Compound, Symmetry, System, observed, Theory, Remark, Result
ordered In0.8Al0.2P0.6Sb0.4, Cm, "Sn(Sb) defect (next to 3 Al and 1 In), 1 of 6 replaced", -, DFT (r2SCAN), -, substitution energy 1.3 eV
CuAuSn, -, "slab model of the (001) surface, ~13 Å thick ({001} of the parent tetragonal lattice), outermost Sn replaced by Sb", -, PW91, -, work function 4.7 eV
BiBr3, C2/m, -, "BiBr3 (P21/c): formation enthalpy -63 kcal/mol, or -0.683 eV/atom (298 K)", r²SCAN+D3(BJ), -, energy of formation -1.0 eV per atom
VHfTaSe6, R3, "atomically thin sheet, number of layers: 2", -, PBE+D3(BJ), -, cleavage energy 0.6 J/m²
HfS2, -, "I substituting for S in a sheet, 1 in 24", -, DFT (PBEsol), doubtful, work function 5.0 eV
LuScFe4O8, C2/m, -, -, DFT (PBEsol), not the ground state, lattice constant a 16.62 Å; lattice constant b 3.380 Å; lattice constant c 5.844 Å
BiSb5Te9, Cm, "atomically thin sheet, number of layers: 2", -, PBE+D3(BJ), -, cleavage energy 0.5 J/m²
CdScInO4(11-20) slab, R3m, film 7.0 angstroms in thickness, -, DFT (r2SCAN), -, surface energy 1.1 J/m²
Au(001) slab, -, film 8.3 angstroms in thickness, Au (Fm-3m): mean surface energy 1.41 J/m² (near melting point), revPBE+D3(BJ), -, surface energy 2.0 J/m²
AuBiTe4(100) slab, P2/m, film 11.7 angstroms in thickness, -, DFT (PBE), -, work function 4.9 eV
ScBS2O, Cc, -, -, DFT-LDA, -, energy of formation -2.0 eV per atom
ordered Si0.5Ge0.375Sn0.125, R3m, "Ga(Sn) defect, 1 of 4 replaced", -, GFN1-xTB (tight binding), -, calculated gap between filled and empty levels 0.000 eV